crystal; symmetry; functional; volume [Å³/atom]
Mn2CoCuAs2; I-42d; DFT-r2SCAN; 15.1